Crystal & Space group & Theory & Remark & E$_{f}$ [eV/atom] & measured \\
\hline
Au1 Pd1 Sb1 & P2$_{1}$3, No. 198 & HSE06 & - & -0.26 & - \\
La2 Rh1 & Pnnm, No. 58 & HSE06 & - & -0.68 & - \\
Ca4 Pt1 & P2/m, No. 10 & r2SCAN & - & -0.46 & - \\
Al1 Hf1 Ir1 Os1 & F$\bar{4}$3m, No. 216 & PBEsol & - & -0.78 & - \\
ilmenite CoTiO$_{3}$ & - & LDA & doubtful: it includes the strain energy of another functional's geometry & -2.38 & formation enthalpy -1207 kJ/mol (298 K) \\
Au1 Ba1 Zn2 & R3m, No. 160 & OFR2 & - & -0.41 & - \\
ZnHfN2 & I-42d & PET-MAD-S 1.6 (machine-learned potential) & - & -1.12 & - \\
Ca2 In1 Pd1 & P4/mmm, No. 123 & PBEsol & - & -0.55 & - \\